metal-to-metal interface of fcc Rh(111) with an interfacial O dose of 3.6 × 10¹⁴ at/cm², listed from the bottom up, close-packed rows parallel, the two leads aligned | LDA + Landauer transport (remark: the same calculation in r2SCAN missed its lab check on sharp joins of pure metals; an idealized interface; its magnetic state is unsure) | AR 0.179 fΩ m² | mean electron reflection probability 28.0 % | Landauer conductance per unit area 1.562 ×10¹⁵ S/m²
underdense amorphous InGaZnO4 of density 4.75 g/cm³, O atom (bonded to 3 In at 2.06 to 2.15 Å), defect-free, quenched sample 3 | r2SCAN with semicore states (remark: such values missed their lab check; a learned potential made the glass) | ¹⁷O C_Q 4.12 MHz
Mo3Si (Pm-3n, no. 223), unsupported 0.67-nm-thick nanosheet with (100) faces, made, 5 atomic layers, both faces Mo/Si-terminated | RPBE on rescaled r2SCAN geometries (remark: not checked against measurements) | energy ΔE above the bulk crystal at T = 0 K with diamond-phase Si as the reservoir for atoms in excess of stoichiometry 0.594 eV per atom | 0 K surface excess energy per nominal area with a diamond-cubic silicon reservoir for off-stoichiometric atoms 2.16 J/m²
gaseous AlCl2(OSiH3), name: dichloro(siloxo)aluminium | ωB97X-D3(BJ) | zero-point energy E_ZP 0.915 eV | lowest normal-mode frequency (harmonic) 27 cm-1 | highest harmonic frequency 2258 cm-1
In–H2O bond cleavage in gas-phase In(OH2) | ωB97M-V//ωB97X-D3(BJ) (remark: not checked against measurements) | energy required to break the bond at T = 0 K 0.11 eV
zinc-blende InP (F-43m, no. 216), substitutional vanadium on the indium site, neutral, 2 unpaired electrons, 1e20 defects/cm³ | PBEsol (partly with r2SCAN force constants) + T-matrix and Boltzmann transport (remark: the same calculation in r2SCAN missed its lab check; leaves out scattering by the defect's spin or reorientation) | 300 K lattice thermal conductivity with phonon MFPs boundary-limited to 20 nm 3.61 W/m-K | 300 K lattice thermal conductivity with phonon MFPs boundary-limited to 100 nm 7.88 W/m-K | 300 K lattice thermal conductivity with phonon MFPs boundary-limited to 1000 nm 16.4 W/m-K
gas-phase reaction BH2F → BF + H2 | PBE0-D3(BJ) (remark: not checked against measurements) | reaction enthalpy at 298 K 226.7 kJ mol⁻¹ | entropy change of the reaction at 298 K and 1 bar 108 J/(mol K)
gaseous HfCl4(OH2), name: aquatetrachlorohafnium | ωB97X-D3(BJ) | zero-point energy E_ZP 0.813 eV | lowest normal-mode frequency (harmonic) 59 cm-1 | highest harmonic frequency 3904 cm-1